First-principles data

Calculations on an oxygen-site vacancy in α-quartz SiO2 (charge -1, spin 1/2, about C1 symmetry, nucleus: O with 2 Si at 1.61 Å, 3.88 Å from the atom with the most spin) with HSE06 (remark: a lower, rearranged state exists) yield an isotropic ¹⁷O hyperfine coupling a of -5.04 MHz, an axial ¹⁷O hyperfine coupling b (A∥ = a + 2b) of -0.46 MHz, a quadrupole coupling eQVzz/h of ¹⁷O of -5.56 MHz, a field-gradient asymmetry η of 0.16, a net spin on the atom (in its Voronoi cell) of 0.013 electrons and a net s spin on the atom (in its PAW sphere) of 0.001 electrons.

Calculations on a defect pair of aluminum replacing hafnium and nitrogen replacing oxygen in monoclinic HfO2 [P2_1/c, no. 14] (charge +1, spin 1/2, on the O site with 3 Hf at a mean 2.08 Å, about C1 symmetry, nucleus: O with 1 N at 1.37 Å and 2 Hf at 2.06 to 2.18 Å, 1.37 Å from the atom with the most spin) with r²SCAN on HSE06 geometries (remark: this charge is never the stable one; in a test radical the isotropic part was over 25% off the all-electron value) yield an isotropic ¹⁷O hyperfine coupling a of -28.8 MHz and an axial ¹⁷O hyperfine coupling b (A∥ = a + 2b) of -29.0 MHz.

With PBEsol on HSE06 geometries, we obtain for indium replacing aluminum in alpha-Al2O3 (charge +1, spin 1/2, about C1 symmetry, nucleus: O with 4 Al at 1.89 to 2.10 Å, 2.39 Å from the atom with the most spin) an isotropic ¹⁷O hyperfine coupling a of -19.3 MHz, an axial ¹⁷O hyperfine coupling b (A∥ = a + 2b) of -43.9 MHz, a quadrupole coupling eQVzz/h of ¹⁷O of -2.96 MHz and a net spin on the atom (in its Voronoi cell) of 0.277 electrons.